Computed values

Compound	Case	Theory	Remark	Result
bare Cu(111)	ordered monolayer of the phosphonic acid C12H24F3O3P (R-PO(OH)2 → RPO3H* + ½ H2, R = 12,12,12-trifluorododecyl), 4.55 molecules per nm², 1 per cell	BEEF-vdW on rev-vdW-DF2 geometries	this kind of calculation missed its lab check; such changes were mostly too negative	work function change upon coating 0.08 eV
bare (110)-oriented tungsten surface	ordered monolayer of the sulfonic acid C10H5F17O3S (R-SO3H → RSO3* + ½ H2, R = 1H,1H,2H,2H-perfluorodecyl), molecular coverage 2.36 nm⁻², 1 per periodic cell	rev-vdW-DF2	this kind of calculation missed its lab check; such changes were mostly too negative	work function change upon coating -1.74 eV
bare Ta(110)	ordered monolayer of the thiol C12H26S (R-SH → RS* + ½ H2, R = dodecyl), 3.72 molecules per nm², 2 per cell	BEEF-vdW on rev-vdW-DF2 geometries	this kind of calculation missed its lab check; such changes were mostly too negative	work function change upon coating -2.04 eV
bare Co(0001)	ordered monolayer of the alcohol C4H10O (R-OH → RO* + ½ H2, R = butyl), 5.44 molecules per nm², 2 per cell	rev-vdW-DF2	this kind of calculation missed its lab check; such changes were mostly too negative	work function change upon coating -2.03 eV
bare anatase TiO2(101)	ordered monolayer of the carboxylic acid C13H26O2 (R-COOH → RCOO* + H*, R = dodecyl, H* on a surface anion), 5.17 molecules per nm², 2 per cell	r2SCAN+rVV10 on rev-vdW-DF2 geometries	this kind of calculation missed its lab check; such changes were mostly too negative	ΔΦ (vacuum level shift, no band bending) -1.00 eV
bare Ir(111)	ordered monolayer of the thiol C4H10S (R-SH → RS* + ½ H2, R = butyl), 5.24 molecules per nm², 1 per cell	BEEF-vdW on rev-vdW-DF2 geometries	this kind of calculation missed its lab check; such changes were mostly too negative	work function change upon coating -2.16 eV
bare (110)-oriented molybdenum surface	ordered monolayer of the carboxylic acid C13H10O2 (R-COOH → RCOO* + ½ H2, R = biphenyl-4-yl), molecular coverage 4.77 nm⁻², 2 per periodic cell	BEEF-vdW on rev-vdW-DF2 geometries	this kind of calculation missed its lab check; such changes were mostly too negative	work function change upon coating -1.80 eV
pristine (001) facet of monoclinic-phase HfO2	ordered monolayer of the phosphonic acid C12H27O3P (R-PO(OH)2 → RPO3H* + H*, R = dodecyl, H* on a surface anion), molecular coverage 2.53 nm⁻², 2 per periodic cell	BEEF-vdW on rev-vdW-DF2 geometries	this kind of calculation missed its lab check; such changes were mostly too negative; protons moved, so the layer isn't quite the equation's product; includes a rearrangement of the surface	ΔΦ (vacuum level shift, no band bending) -1.93 eV